Computed values

Compound & Space group & Case & Functional & Remark & Transverse ordinary magnetoresistance Δρ/ρ$_{0}$ (three-axis mean, B × mean free path = 100 T·nm) [%] & Transverse ordinary magnetoresistance Δρ/ρ$_{0}$ (three-axis mean, B × mean free path = 1000 T·nm) [%] & Longitudinal orbital MR ratio [ρ(B) − ρ(0)]/ρ(0) at Bℓ = 100 T nm, three-axis mean [%] & Longitudinal orbital MR ratio [ρ(B) − ρ(0)]/ρ(0) at Bℓ = 1000 T nm, three-axis mean [%] \\
\hline
face-centered cubic metallic lead & - & DFT-r2SCAN optimised crystal structure & r2SCAN + spin-orbit coupling + Boltzmann transport with a constant mean free path & not checked against measurements & 0.25 & 15 & 0.17 & 12 \\
PbTaSe$_{2}$ & P$\bar{6}$m2 & DFT-r2SCAN optimised crystal structure & HSE06 + Boltzmann transport with a constant mean free path & not checked against measurements; the lattice has imaginary phonons at 295 K in one or more functionals & 0.48 & 20 & 0.10 & 1.4 \\
B2 LaIn & - & DFT-r2SCAN optimised crystal structure & r2SCAN + spin-orbit coupling + Boltzmann transport with a constant mean free path & not checked against measurements; the lattice has imaginary phonons at 295 K in one or more functionals & 0.56 & 27 & 0.13 & 3.1 \\
NaAlGe & P4/nmm & DFT-r2SCAN optimised crystal structure & HSE06 + Boltzmann transport with a constant mean free path & not checked against measurements & 6.8 & 160 & 1.9 & 13 \\
Mg3Co2Ga7 & C2/c & r2SCAN structure, axes a < c < b & r2SCAN + Boltzmann transport with a constant mean free path & not checked against measurements & 5.2 & 110 & 2.8 & 43 \\
MoNiP$_{2}$ & P6$_{3}$/mmc & DFT-r2SCAN optimised crystal structure & PBEsol + Boltzmann transport with a constant mean free path & not checked against measurements & 1.1 & 53 & 0.54 & 12 \\
hafnium diantimonide & P4/nmm & DFT-r2SCAN optimised crystal structure & HSE06 + Boltzmann transport with a constant mean free path & not checked against measurements & 1.8 & 60 & 0.64 & 8.8 \\
B19 MoRh & Pmma & r2SCAN structure, axes b < a < c & r2SCAN + Boltzmann transport with a constant mean free path & not checked against measurements; the lattice has imaginary phonons at 295 K in one or more functionals & 0.88 & 21 & 0.28 & 5.3 \\